Computed values

Task: estimate the HISS result for Ga_Cr in B1 CrN (site fraction 1/16) (remark: not the ground state).
Answer: N(E) within ~0.4 eV of EF 0.001 states/eV per atom and largest on-site spin moment 2.679 μ_B

Task: estimate the DFT (PBEsol) result for Sc_Nb in A15 Nb3Ir (site fraction 1/24).
Answer: N(E) within ~0.4 eV of EF 0.738 states/eV per atom

Q: What does HSE06 hybrid DFT give for a neutral B interstitial in SrMg6Al2 (space group P4/mmm) (72-atom cell)?
A: The N(E) within ~0.4 eV of EF is 0.358 states/eV per atom.

Task: estimate the r2SCAN meta-GGA result for neutral V_Sr (4-fold site) in Sr5Pb3F (space group Fmmm) (simulation box of 36 atoms).
Answer: N(E) within ~0.4 eV of EF 0.570 states/eV per atom